Calculations on the reaction BH3(g) → BH2* + H* (dissociative adsorption) at two bonded surface atoms (bare Ge and bare Ge) on hydrogen-passivated germanium (110) surface outside the reaction site (1.36 nm² cell) with transition-state theory on HSE06-D3(BJ)//r²SCAN+rVV10 with a CCSD(T) cluster correction (remark: r2SCAN+rVV10 missed its lab check on barriers) yield a log10 of the rate constant of crossing the barrier in s⁻¹ (from the start of the path, 300 °C) of 10.4, a log10 of the rate constant of crossing the barrier in s⁻¹ (from the start of the path, 400 °C) of 10.7 and a log10 of the rate constant of crossing the barrier in s⁻¹ (from the start of the path, 500 °C) of 10.8.

Calculations on the reaction SiHCl3(g) → SiCl3* + H* (dissociative adsorption; SiCl3 goes to the Ge atom and H to the Si atom) at neighbouring atoms of two dimers in one row (bare Si and bare Ge) on clean Si(001)-2×1 (2.36 nm² cell) with transition-state theory on r²SCAN+rVV10 (remark: this method missed its lab check on barriers; the path was followed in a higher electronic state) yield a log10 of the rate constant of crossing the barrier in s⁻¹ (from the adsorbed state, 800 °C) of 10.2 and a log10 of the rate constant of crossing the barrier in s⁻¹ (from the adsorbed state, 1000 °C) of 10.5.

Calculations on the reaction NH2* → NH* + H* (decomposition of an adsorbed fragment; the group's H moves to a surface C atom that is two bonds from its site) at two neighbouring top atoms (C-NH2 and bare C) on otherwise H-covered (000-1) surface of 4H-SiC (0.98 nm² cell) with transition-state theory on HSE06-D3(BJ)//r²SCAN+rVV10 with a CCSD(T) cluster correction (remark: r2SCAN+rVV10 missed its lab check on barriers) yield a log10 of the rate constant of crossing the barrier in s⁻¹ (1100 °C) of 8.1, a log10 of the rate constant of crossing the barrier in s⁻¹ (1350 °C) of 8.9 and a log10 of the rate constant of crossing the barrier in s⁻¹ (1600 °C) of 9.4.

Calculations on the etch step *ReCl + *Cl → ReCl2(g) (the Re is an adatom, and takes Cl from the terrace) on Re(0001) with 1.0 Cl per nm² on its terrace (1.05 nm² cell) with transition-state theory on RPBE//r²SCAN+rVV10 (remark: not checked against measurements; a higher saddle may lie on the way; the products lie above the transition state) yield a log10 of the rate constant of crossing the barrier in s⁻¹ (25 °C) of -0.4, a log10 of the rate constant of crossing the barrier in s⁻¹ (250 °C) of 5.4 and a log10 of the rate constant of crossing the barrier in s⁻¹ (600 °C) of 8.5.

With transition-state theory on rev-vdW-DF2//r²SCAN+rVV10, we obtain for the reaction C2H5* + H* → C2H6(g) (recombinative desorption) at two bonded surface atoms (Ga-C2H5 and N-H) on otherwise unpassivated GaN(10-10) surface (1.32 nm² cell) (remark: r2SCAN+rVV10 missed its lab check on barriers) a log10 of the rate constant of crossing the barrier in s⁻¹ (700 °C) of 1.9, a log10 of the rate constant of crossing the barrier in s⁻¹ (900 °C) of 3.9 and a log10 of the rate constant of crossing the barrier in s⁻¹ (1100 °C) of 5.3.

With transition-state theory on HSE06-D3(BJ)//r²SCAN+rVV10, we obtain for the reaction N-H* + SiMe3(NMe2) → N-SiMe2(NMe2)* + CH4 (first ligand exchange) on β-Si$_3$N$_4$(0001) surface with 6.0 NH$_2$/nm² and 6.0 NH/nm² (1.50 nm² cell) (remark: r2SCAN+rVV10 missed its lab check on barriers) a log10 of the rate constant of crossing the barrier in s⁻¹ (from the adsorbed state, 100 °C) of -21.0, a log10 of the rate constant of crossing the barrier in s⁻¹ (from the adsorbed state, 200 °C) of -14.3, a log10 of the rate constant of crossing the barrier in s⁻¹ (from the adsorbed state, 300 °C) of -10.0 and a log10 of the rate constant of crossing the barrier in s⁻¹ (from the adsorbed state, 400 °C) of -6.9.

With transition-state theory on ωB97M-V//r²SCAN+rVV10, we obtain for the reaction O-Hf(MeCp)2(OMe)* + H2O + H2O → O-Hf(MeCp)2(OH)* + MeOH + H2O (co-reactant's ligand exchange; following O-H* + Hf(MeCp)2Me(OMe) → O-Hf(MeCp)2(OMe)* + CH4; the grafted Hf is bonded to one O of the surface) on α-cristobalite SiO$_2$(101) with 4.9 Q3 silanols (single Si-OH) per nm² (1.63 nm² cell) (remark: r2SCAN+rVV10 missed its lab check on barriers; a higher saddle may lie on the way; the products lie above the transition state) a log10 of the rate constant of crossing the barrier in s⁻¹ (from the adsorbed state, 100 °C) of 0.2, a log10 of the rate constant of crossing the barrier in s⁻¹ (from the adsorbed state, 200 °C) of 2.5, a log10 of the rate constant of crossing the barrier in s⁻¹ (from the adsorbed state, 300 °C) of 4.0 and a log10 of the rate constant of crossing the barrier in s⁻¹ (from the adsorbed state, 400 °C) of 5.0.

With transition-state theory on rev-vdW-DF2//r²SCAN+rVV10, we obtain for the reaction Et* + H* → C2H6 (ligand's removal by adsorbed hydrogen; following C2H6 → Et* + H*) on bare Ru(0001) (1.01 nm² cell) (remark: not checked against measurements) a log10 of the rate constant of crossing the barrier in s⁻¹ (100 °C) of 1.8, a log10 of the rate constant of crossing the barrier in s⁻¹ (200 °C) of 4.4, a log10 of the rate constant of crossing the barrier in s⁻¹ (300 °C) of 6.2 and a log10 of the rate constant of crossing the barrier in s⁻¹ (400 °C) of 7.4.

With transition-state theory on rev-vdW-DF2//r²SCAN+rVV10, we obtain for the etch step *MoO2 + *O → MoO3(g) (the Mo is an adatom, and takes O from the terrace) on Mo(110) with 3.6×10¹⁴ cm⁻² O adsorbed on the terrace (1.12 nm² cell) (remark: not checked against measurements; a lower path may exist; its electronic state is in doubt; the products lie above the transition state) a log10 of the rate constant of crossing the barrier in s⁻¹ (25 °C) of -8.5, a log10 of the rate constant of crossing the barrier in s⁻¹ (250 °C) of 0.8 and a log10 of the rate constant of crossing the barrier in s⁻¹ (600 °C) of 5.8.

With transition-state theory on ωB97M-V//r²SCAN+rVV10, we obtain for the reaction O-H* + Si2Cl6 → O-Si(SiCl3)Cl2* + HCl (first ligand exchange; SiCl3 = trichlorosilyl) on hydroxylated m-HfO$_2$(-111) with 2.3 terminal and 2.3 bridging OH groups per nm² (1.31 nm² cell) (remark: r2SCAN+rVV10 missed its lab check on barriers; a higher saddle may lie on the way; the saddle may be that of another motion) a log10 of the rate constant of crossing the barrier in s⁻¹ (from an intermediate, 100 °C) of 2.9, a log10 of the rate constant of crossing the barrier in s⁻¹ (from an intermediate, 200 °C) of 5.1, a log10 of the rate constant of crossing the barrier in s⁻¹ (from an intermediate, 300 °C) of 6.6 and a log10 of the rate constant of crossing the barrier in s⁻¹ (from an intermediate, 400 °C) of 7.6.

Calculations on the reaction N-AlCl2* + NH3 → N-AlCl(NH2)* + HCl (co-reactant's ligand exchange; following N-H* + AlCl3 → N-AlCl2* + HCl; the grafted Al is bonded to one N and two NH2 of the surface) on NH$_2$/H-terminated AlN(10-10), with one NH$_2$ per surface Al and one H per surface N (0.93 nm² cell) with transition-state theory on ωB97M-V//r²SCAN+rVV10 (remark: r2SCAN+rVV10 missed its lab check on barriers; a higher saddle may lie on the way; the products lie above the transition state) yield a log10 of the rate constant of crossing the barrier in s⁻¹ (from the adsorbed state, 300 °C) of 3.9 and a log10 of the rate constant of crossing the barrier in s⁻¹ (from the adsorbed state, 400 °C) of 5.1.

Calculations on the reaction In (second layer) + Si (top layer) → In (top layer) + Si (second layer) (direct exchange between the top two layers; the two bonded atoms swap places directly, with no adatom or vacancy to help) on clean Si(001)-(2×1) (2.36 nm² cell) with transition-state theory on HSE06-D3(BJ)//r²SCAN+rVV10 (remark: not checked against measurements; the surface rearranged as it relaxed) yield a log10 of the rate constant of crossing the barrier in s⁻¹ (400 °C) of 4.8, a log10 of the rate constant of crossing the barrier in s⁻¹ (600 °C) of 6.8, a log10 of the rate constant of crossing the barrier in s⁻¹ (800 °C) of 8.0 and a log10 of the rate constant of crossing the barrier in s⁻¹ (1000 °C) of 8.9.

Calculations on the reaction Cl* + H* → HCl(g) (recombinative desorption) at the two atoms of one dimer (Ge-Cl and Ge-H) on otherwise clean Ge$_{0.875}$Sn$_{0.125}$(001)-(2×1) coherently strained to Ge (−1.9% strain) (2.56 nm² cell) with transition-state theory on RPBE//r²SCAN+rVV10 (remark: r2SCAN+rVV10 missed its lab check on barriers; one random arrangement of the alloy; the products lie above the transition state) yield a log10 of the rate constant of crossing the barrier in s⁻¹ (300 °C) of 1.2, a log10 of the rate constant of crossing the barrier in s⁻¹ (400 °C) of 3.0 and a log10 of the rate constant of crossing the barrier in s⁻¹ (500 °C) of 4.3.

With transition-state theory on HSE06-D3(BJ)//r²SCAN+rVV10, we obtain for the reaction B(CH3)3(g) → B(CH3)2* + CH3* (dissociative adsorption) at the two atoms of one dimer (bare Si and bare Si) on Si(001) 2x1 (rest of the surface covered with H) (2.36 nm² cell) (remark: r2SCAN+rVV10 missed its lab check on barriers) a log10 of the rate constant of crossing the barrier in s⁻¹ (from the adsorbed state, 800 °C) of 11.6 and a log10 of the rate constant of crossing the barrier in s⁻¹ (from the adsorbed state, 1000 °C) of 11.7.

Calculations on the reaction Cl* + H* → HCl(g) (recombinative desorption) at neighbouring atoms of two dimers in one row (Si-Cl and Si-H) on Si(001) 2×1 surface, H-terminated away from the reaction site, with one Sb atom immediately beneath the site (2.36 nm² cell) with transition-state theory on r²SCAN+rVV10 (remark: this method missed its lab check on barriers; the products lie above the transition state) yield a log10 of the rate constant of crossing the barrier in s⁻¹ (400 °C) of -0.7, a log10 of the rate constant of crossing the barrier in s⁻¹ (600 °C) of 2.6, a log10 of the rate constant of crossing the barrier in s⁻¹ (800 °C) of 4.6 and a log10 of the rate constant of crossing the barrier in s⁻¹ (1000 °C) of 6.1.

Calculations on the etch step *WOCl + *Cl → WOCl2(g) (the W is an adatom, and takes Cl from the terrace) on W(110) with 0.9×10¹⁴ cm⁻² Cl adsorbed on the terrace (1.13 nm² cell) with transition-state theory on r²SCAN+rVV10 (remark: not checked against measurements; a higher saddle may lie on the way; a lower path may exist; the products lie above the transition state) yield a log10 of the rate constant of crossing the barrier in s⁻¹ (25 °C) of -10.5, a log10 of the rate constant of crossing the barrier in s⁻¹ (250 °C) of -0.4 and a log10 of the rate constant of crossing the barrier in s⁻¹ (600 °C) of 5.0.

With transition-state theory on RPBE//r²SCAN+rVV10, we obtain for the reaction SiMe3* → SiMe2* + Me* (further dissociation; following SiMe3(NMe2) → SiMe3* + NMe2*; the grafted Si is bonded to three Co of the surface) on bare Co(0001) surface (0.84 nm² cell) (remark: not checked against measurements) a log10 of the rate constant of crossing the barrier in s⁻¹ (100 °C) of 5.2, a log10 of the rate constant of crossing the barrier in s⁻¹ (200 °C) of 6.7, a log10 of the rate constant of crossing the barrier in s⁻¹ (300 °C) of 7.6 and a log10 of the rate constant of crossing the barrier in s⁻¹ (400 °C) of 8.3.

With transition-state theory on HSE06-D3(BJ)//r²SCAN+rVV10, we obtain for the reaction H* + H* → H2(g) (recombinative desorption) at neighbouring atoms of two dimers in one row (Si-H and Si-H) on otherwise clean Si0.75Ge0.25(001)-2×1 (2.41 nm² cell) (remark: r2SCAN+rVV10 missed its lab check on barriers; one random arrangement of the alloy) a log10 of the rate constant of crossing the barrier in s⁻¹ (400 °C) of -0.7, a log10 of the rate constant of crossing the barrier in s⁻¹ (600 °C) of 2.6, a log10 of the rate constant of crossing the barrier in s⁻¹ (800 °C) of 4.6 and a log10 of the rate constant of crossing the barrier in s⁻¹ (1000 °C) of 6.0.

With transition-state theory on rev-vdW-DF2//r²SCAN+rVV10, we obtain for the reaction O-AlMeCl* + H2O → O-AlCl(OH)* + CH4 (co-reactant's ligand exchange; following O-H* + AlMe2Cl → O-AlMeCl* + CH4; the grafted Al is bonded to one O and one OH of the surface) on OH-terminated amorphous InGaZnO$_4$ (6.9 OH/nm²) (1.16 nm² cell) (remark: r2SCAN+rVV10 missed its lab check on barriers; a higher saddle may lie on the way; one patch of a glass that a learned potential made; other bonds change too; the barrier may be largely the molecule's release from another site) a log10 of the rate constant of crossing the barrier in s⁻¹ (from the adsorbed state, 300 °C) of 3.0 and a log10 of the rate constant of crossing the barrier in s⁻¹ (from the adsorbed state, 400 °C) of 4.5.

Calculations on the reaction BH3(g) → BH2* + H* (dissociative adsorption; BH2 goes to the Sn atom and H to the Ge atom) at the two atoms of one dimer (bare Ge and bare Sn) on clean Ge(001)-(2×1) (2.56 nm² cell) with transition-state theory on HSE06-D3(BJ)//r²SCAN+rVV10 (remark: r2SCAN+rVV10 missed its lab check on barriers; the adsorbed state is at another site) yield a log10 of the rate constant of crossing the barrier in s⁻¹ (from the adsorbed state, 300 °C) of 8.6, a log10 of the rate constant of crossing the barrier in s⁻¹ (from the adsorbed state, 400 °C) of 9.3 and a log10 of the rate constant of crossing the barrier in s⁻¹ (from the adsorbed state, 500 °C) of 9.8.

Calculations on the reaction O-H* + MoOCl4 → O-MoOCl3* + HCl (first ligand exchange) on hydroxylated α-Al$_2$O$_3$(0001) with 15.3 bridging OH/nm² (1.37 nm² cell) with transition-state theory on HSE06-D3(BJ)//r²SCAN+rVV10 (remark: r2SCAN+rVV10 missed its lab check on barriers; a lower path may exist; the products lie above the transition state) yield a log10 of the rate constant of crossing the barrier in s⁻¹ (from an intermediate, 100 °C) of 7.3, a log10 of the rate constant of crossing the barrier in s⁻¹ (from an intermediate, 200 °C) of 8.5, a log10 of the rate constant of crossing the barrier in s⁻¹ (from an intermediate, 300 °C) of 9.3 and a log10 of the rate constant of crossing the barrier in s⁻¹ (from an intermediate, 400 °C) of 9.9.

With transition-state theory on r²SCAN+rVV10, we obtain for the ligand transfer F* + AlCl(CH3)2 → Cl* + AlF(CH3)2, which hands Cl to a top Al atom (originally bonded to 5 F) on amorphous form of AlF$_3$ (1.39 nm² cell) (remark: this method missed its lab check on barriers; a higher saddle may lie on the way; a lower path may exist; one site of one small amorphous model; the barrier may be largely the molecule's release from another site; the products lie above the transition state) a log10 of the rate constant of crossing the barrier in s⁻¹ (from the adsorbed state, 150 °C) of 1.1, a log10 of the rate constant of crossing the barrier in s⁻¹ (from the adsorbed state, 250 °C) of 3.4 and a log10 of the rate constant of crossing the barrier in s⁻¹ (from the adsorbed state, 350 °C) of 4.9.

With transition-state theory on HSE06-D3(BJ)//r²SCAN+rVV10, we obtain for the reaction SiH2Cl2(g) → SiH2Cl* + Cl* (dissociative adsorption; SiH2Cl goes to the Sn atom and Cl to the Si atom) at the two atoms of one dimer (bare Si and bare Sn) on otherwise H-covered Si(001)-2×1 (2.36 nm² cell) (remark: r2SCAN+rVV10 missed its lab check on barriers; a barrierless path may exist) a log10 of the rate constant of crossing the barrier in s⁻¹ (from the adsorbed state, 800 °C) of 10.1 and a log10 of the rate constant of crossing the barrier in s⁻¹ (from the adsorbed state, 1000 °C) of 10.4.

With transition-state theory on r²SCAN+rVV10, we obtain for the reaction NH3(g) + CH3* → NH2* + CH4(g) (exchange with a surface group; the molecule's H atom bonds to the surface group's C atom, and the rest of the molecule stays on the surface) at a surface Sc atom next to Ga on otherwise H-terminated GaN(0001) (H on three top atoms in four, a neighbouring Ga bears H, 1.05 nm² cell) (remark: not checked against measurements) a log10 of the rate constant of crossing the barrier in s⁻¹ (from the adsorbed state, 700 °C) of 10.9, a log10 of the rate constant of crossing the barrier in s⁻¹ (from the adsorbed state, 900 °C) of 11.2 and a log10 of the rate constant of crossing the barrier in s⁻¹ (from the adsorbed state, 1100 °C) of 11.3.

With transition-state theory on rev-vdW-DF2//r²SCAN+rVV10, we obtain for the reaction O-ZnEt* + H2O → O-Zn(OH)* + C2H6 (co-reactant's ligand exchange; following O-H* + ZnEt2 → O-ZnEt* + C2H6; the grafted Zn is bonded to one O and two OH of the surface) on (010)-oriented β-Ga$_2$O$_3$ with a hydroxylated surface, 5.8 terminal and 5.8 bridge-bonded OH per nm² (1.37 nm² cell) (remark: r2SCAN+rVV10 missed its lab check on barriers; the barrier may be largely the molecule's release from another site) a log10 of the rate constant of crossing the barrier in s⁻¹ (from the adsorbed state, 300 °C) of 8.0 and a log10 of the rate constant of crossing the barrier in s⁻¹ (from the adsorbed state, 400 °C) of 8.7.